Calculated properties

With r2SCAN with the coupling to phonons, we obtain for Sc4TiN5 in C2/m (spin-orbit: if heavy) a Sommerfeld coefficient γ in r2SCAN, with any correction for spin-orbit coupling of 4.81 mJ/(mol K²). With r2SCAN+rVV10, we obtain for chalcopyrite ZnGeSb2 a density of 5.65 g/cm³, an energy above competing phases of 15 meV/atom and a cohesive energy of 2.86 eV/atom. With r2SCAN+rVV10, we obtain for the (312) surface of In2Ga in I4/mcm a surface energy of 0.57 J/m². Calculations on Li2C2 in Immm with r2SCAN yield a lattice thermal conductivity in its best direction at 300 K by the Boltzmann equation in r2SCAN of 11.59 W/(m K). With r2SCAN+rVV10, we obtain for GaGeSe in R-3m a shear modulus of 24 GPa and a Young's modulus of 60 GPa. With r2SCAN, with independent particles, we obtain for face-centered cubic Pt a film's extinction coefficient k at 193 nm of 1.14, a film's refractive index n at 193 nm of 1.39 and a thickness for an optical density of 3 at 193 nm of 96 nm. With r2SCAN+rVV10, we obtain for Li3Ba3Ag2 in Cmcm an energy of formation of -0.10 eV per atom. Calculations on LiSO3F in C2/m with HSE06 yield a calculated band gap of 8.20 eV. With Boltzmann equation in r2SCAN+rVV10, we obtain for CsHoTe2 in P6_3/mmc a share of the lattice thermal conductivity that is tunnelling between modes at 300 K by the Boltzmann equation in r2SCAN of 4.00 %, a ratio of the lattice thermal conductivity in r2SCAN with dispersion forces at 300 K in the best direction to that in the worst of 1.46, a lattice thermal conductivity in r2SCAN with dispersion forces at 300 K in the worst direction of 1.56 W/(m K), a mean width of the phonons, as a share of their frequency, in r2SCAN with dispersion forces at 300 K of 1.4 % and a mean lattice thermal conductivity at 300 K by the Boltzmann equation in r2SCAN of 2.04 W/(m K). Calculations on MgZn2S3 in Cmc2_1 with r2SCAN yield an electron-phonon coupling λ with 0.1 holes per atom in r2SCAN of 0.25, a logarithmic mean energy of the phonons that couple with 0.1 holes per atom in r2SCAN of 13.0 meV, a superconducting temperature by anisotropic theory with 0.1 holes per atom in r2SCAN of 0.0 K and a superconducting temperature with 0.1 holes per atom in r2SCAN of 0.0 K. Calculations on Gd2W2O9 in P2_1/c with r2SCAN+U with independent particles and r2SCAN+U's gap yield a Abbe number of 18.4, a spread of the onset of absorption between polarisations of 0.25 eV, an electronic permittivity by independent particles of 5.19, an absorption coefficient at 589 nm of 0.00 per μm and a limiting solar efficiency of a film 30 nm thick of 0.103 %. With r2SCAN+rVV10, we obtain for Pb6S5 in C2/m a shear modulus of 19 GPa and a Young's modulus of 51 GPa.